DFT results

Task: estimate the HSE12 result for tetragonal Fe-Pt-Ni compound Fe₄Pt₄Ni [No. 139] (pressurized to 16 GPa).
Answer: density of states within about 0.2 eV of the Fermi level 0.326 states/eV per atom, spin polarisation near the Fermi level -40.39 % and largest spin moment on one atom 3.418 μB

Q: What does HSE06 hybrid DFT give for hexagonal europium gold zinc antimonide (Eu₂AuZn₂Sb₃) [No. 194] (pressurized to 0.5 GPa)?
A: The calculated band gap is 0.00 eV.

Q: What does LAK give for trigonal Ru-Ag-Cu compound Ru₂AgCu₅ [No. 156] (+1.5% [0001] uniaxial strain)?
A: The density of states within about 0.2 eV of the Fermi level is 0.732 states/eV per atom, the energy relative to the unstrained cell is 1.380 meV/atom and the uniaxial stress, positive in tension is 2.700 GPa.

Task: estimate the evGW0@r2SCAN result for monoclinic strontium molybdenum oxide (Sr₃MoO₆) [No. 12] (-0.75% [010] uniaxial strain).
Answer: calculated smallest direct gap 4.466 eV

Q: What does DFT (PBEsol) give for triclinic Mg₃Zn₃S₅Se [No. 1] (-1.2% [100] uniaxial strain)?
A: The volume is 21.3 Å³/atom.

Q: What does DFT (PBEsol) give for orthorhombic titanium tungsten nitride (Ti₃WN₆) [No. 36] (lattice parameters set to Zr₃WN₆ values) (remark: doubtful)?
A: The hole mass (harmonic mean over directions) is 1.470 m_e.

Q: What does r2SCAN meta-GGA give for cubic RaSrCaFeO₆ [No. 216]?
A: The density is 6.086 g/cm³, the mean distance to the nearest neighbour is 2.096 Å, the lattice constant a is 8.202 Å and the mean distance from the Ra site to its 12 nearest neighbours is 2.907 Å.

Task: estimate the PET-OMat-S (machine-learned potential) result for Na3CaYSe4 [P-43m].
Answer: shear modulus (Hill average) 9.49 GPa, Young's modulus (Hill average) 26.03 GPa, elastic constant C11 46.83 GPa, elastic constant C12 27.14 GPa, elastic constant C44 9.26 GPa and Poisson's ratio (Hill average) 0.371